DFT results

Compound  Case  Method  Remark  Result
OH-terminated amorphous SiO2 (4.1 OH nm⁻²)  reaction [C2H3O2]* + MoF6 → F* + [C2H3O2]MoF5 at a full inhibitor layer of acetic acid (bound by AcOH + OH* → C2H3O2* + H2O; 3.4 per nm²), less one molecule per cell,, 1.45 nm² cell, gas at 10 Pa  transition-state theory on HSE06-D3(BJ)//r2SCAN+rVV10  not checked against measurements; from a constrained structure, not a true saddle; one patch of a glass that a learned potential made; the slab has a lower form; with estimated vibrations  Arrhenius parameter Ea for the rate constant from the adsorbed state at 400 °C 1.00 eV; log10(k/s⁻¹) from the adsorbed state at 400 °C 5.8; lg(k_rev/s⁻¹), T = 400 °C 0.5; log10 of the fraction of impinging molecules that react at 400 °C -9.7
oxygen interstitial (O_i) in amorphous InGaZnO4  at a site where it rests at charge 0 as a peroxide ion, with O bonded to Ga at 1.94 Å, In at 2.21 Å, and O bonded to In at 2.10 Å, Zn at 2.17 Å  HISS  a learned potential made the glass; not checked against measurements, and a related check on crystals missed; a single hole may be bound too weakly; one site in one model  transition level ε(0/-) measured down from the CBM 1.16 eV; transition level ε(-/2-) measured down from the CBM 2.26 eV; transition level ε(0/-) measured from the VBM 2.11 eV; transition level ε(-/2-) measured from the VBM 1.01 eV